First-principles data

SevenNet-l3i5 (machine-learned potential) gives ScTiAg2 in Pmma (remark: doubtful: it relaxed to a cell whose proportions differ from the given one's by over 8%) a formation energy per atom of -0.1 eV per atom.
vdW-DF3-opt1 predicts that BiIn2SbS2 in Cm, no. 8 ([010] axis strained uniaxially by -1%) has a strain energy per atom of 0.424 meV per atom and an axial stress under uniaxial loading (tensile positive) of -0.480 GPa.
SevenNet-l3i5 (machine-learned potential) predicts that MnCo7 in Fm-3m has an atomic volume of 10 A^3/atom.
HSE06 gives CdHgSeTe in P-6m2 (remark: doubtful: it includes the strain energy of another functional's geometry) a formation energy per atom of -0.4 eV per atom.